{"compound": "In(SeO3)(OH)", "space_group": "P-1", "system": "Mg on In's site, site 2i at 0.31 0.69 0.49", "method": "r2SCAN with HSE06 band edges", "remark": "further charges may be stable", "zero-phonon line (ZPL) for electron capture at q = 0 [eV]": 3.47, "reorganization energy for electron capture by the q = 0 defect [eV]": 1.26, "average phonon energy for electron capture in charge state 0 [meV]": 94, "classical energy barrier to non-radiative electron capture by the defect in charge state 0 [eV]": 0.96, "luminescence peak if a centre of charge 0 captures an electron radiatively [eV]": 2.20, "PL band width W(300 K) for electron capture by the 0 state [eV]": 0.83}